Formula; Symmetry; System; Functional; Remark; Result
ordered ZnTe0.5Se0.5; P-4m2; fluorine-on-tellurium substitution, at the chemical potential limit most favorable to the defect; r2SCAN+rVV10 with HSE06 band edges; -; formation energy (EF = Eg/2) 1.24 eV
Hg3TeS2(001) slab; Cc; terminated by 2 Hg over Hg and, on the other side, terminated by TeS2 over Hg; r2SCAN+rVV10; -; "mean surface excess energy per unit area 0.52 J/m^2; mean tensile surface stress averaged over in-plane directions 0.4 N/m"
YMo2SbO9; C2/c; Zr on Y's site, site 4e at 0 0.67 0.25; hybrid DFT (HSE06); further charges may be stable; "(+1/0) level relative to the valence band maximum 3.51 eV; (+1/0) level's depth below the conduction band minimum 0.72 eV"
BeZnGe2As4; I-4; oxygen-on-arsenic substitution; r2SCAN with HSE06 band edges; -; "zero-phonon line for electron capture in charge state 0 0.90 eV; Franck-Condon shift dFC for capture of an electron by a center of charge 0 0.43 eV; avg. phonon energy (e⁻ capture at q = 0) 25 meV; lower limit of the Huang-Rhys parameter for electron capture at q = 0 17.2; classical CC-diagram barrier to nonradiative electron trapping by a defect of charge 0 0.13 eV; vertical emission energy for radiative electron capture by the 0 state 0.47 eV"
SrGaAlS4; P4/nbm; interstitial H; hybrid DFT (HSE06); -; "(+1/-1) level relative to the valence band maximum 2.65 eV; (+1/-1) level's depth below the conduction band minimum 1.09 eV"
HfO2; Pca21; W on Hf's site; DD-RSH-CAM; further charges may be stable; "(-1/-4) level relative to the valence band maximum 6.01 eV; (-1/-4) level's depth below the conduction band minimum 1.18 eV"
GdRhIn2(010) slab; Cmcm; terminated by Gd over 2 In; DFT (r2SCAN); -; Δz of surface Gd (positive away from the slab center) -0.27 angstrom
V2WO8; Cm; oxygen vacancy, Wyckoff site 2a, x = 0.0, y = 0, z = 0.62; r2SCAN with HSE06 band edges; further charges may be stable; "E_ZPL (hole capture, initial charge +1) 2.40 eV; reorganisation energy λ for hole capture by a centre of charge +1 0.70 eV; average vibrational quantum for hole capture by a center of charge +1 91 meV; Huang–Rhys factor (lower bound) for hole capture in the +1 charge state 7.7; classical nonradiative hole-trapping barrier (defect charge +1 before capture) 1.04 eV; PL peak position for radiative hole capture by the +1 charge state 1.70 eV"
RaPb2I6; C2/m; -; r2SCAN+rVV10; -; "convex hull distance ΔE_hull 59 meV/atom; cohesive energy 2.96 eV atom⁻¹; density ρ 5.56 g/cm3; energy of formation including the spin-orbit interaction -1.053 eV atom⁻¹"
UHTeBr; R3m; -; r2SCAN+rVV10; -; "shortest U–H distance 2.26 angstrom; shortest H–Br distance 2.97 angstrom; shortest U–Te distance 3.06 angstrom"
CsLiCN2; P2/c; hydrogen interstitial; r2SCAN with HSE06 band edges; -; "(+1/-1) level relative to the valence band maximum 2.23 eV; (+1/-1) level's depth below the conduction band minimum 1.78 eV"
monoclinic ZrO2; P21/c; Sc on Zr's site next to interstitial F; DFT (r2SCAN); "Sc_Zr–F_i(0) can rearrange into a lower defect; the host may rearrange around Sc_Zr–F_i(0); Sc_Zr–F_i can rearrange into a lower defect"; (0/-2) level relative to the valence band maximum 0.61 eV
Sr4Hf3O10(001) slab; I4/mmm; terminated by O over Sr, from the bulk band edges; DFT (r2SCAN); -; ionization energy 4.8 eV
ordered Ga0.25Al1.75O3; R-3; chlorine-on-oxygen substitution, 18f site at (0.0, 0.16, 0.25); r2SCAN with HSE06 band edges; -; "number of unpaired electrons per defect of charge +1 0.00; number of unpaired electrons per defect of charge 0 1; number of unpaired electrons per defect of charge -1 0.00"
hexagonal antiperovskite LiBa3N(11-20) slab; -; terminated by Ba over LiBaN; r2SCAN+rVV10; -; mean tensile surface stress (τ11 + τ22)/2 0.1 N/m
Ca0.625Y0.375VO3; Pnma; random alloy; r2SCAN+U; -; E_f -3.1 eV atom⁻¹
Hf7ZrO16; P-1; interstitial O, in the growth that favours it most; r2SCAN with HSE06 band edges; -; formation energy (EF = Eg/2) 1.79 eV
CsY(SeO4)2; P-3m1; oxygen vacancy; hybrid DFT (HSE06); "further charges may be stable; The perfect crystal gains by a distortion that a defect or a carrier set off in another calculation, so it is probably unstable at 0 K, and these numbers are for the undistorted form"; "(+1/0) level relative to the valence band maximum 0.95 eV; (+1/0) level's depth below the conduction band minimum 5.21 eV"
FeH10C8O12; P-1; -; r2SCAN+U+rVV10; -; total magnetic moment per atom 0.1 Bohr magnetons per atom
Sr(NO3)2(100) slab; Pa-3; terminated by 2 O over N, O, Sr, O, N and O, from the bulk band edges; hybrid DFT (HSE06); -; ionization energy 9.6 eV
ullmannite-type IrSbSe; P213; fluorine-on-selenium substitution; r2SCAN with HSE06 band edges; further charges may be stable; "number of unpaired electrons per defect of charge +1 0.00; number of unpaired electrons per defect of charge 0 1; number of unpaired electrons per defect of charge -1 0.00"
cubic Hf3N4; -; -; r2SCAN with HSE06 band edges; -; "p-type pinning energy E_pin(p) − E_VBM -0.03 eV; n-type doping limit below the CBM 0.33 eV"
Sr6Ga5N(10-11) slab; R-3c; terminated by Ga over Sr, Sr (out of Sr2Ga) and Sr; DFT (r2SCAN); -; WF 2.7 eV
TlDySe2; R-3m; lead-on-thallium substitution; r2SCAN+rVV10 with HSE06 band edges; further charges may be stable; "number of unpaired electrons per defect of charge +1 0.00; number of unpaired electrons per defect of charge 0 1"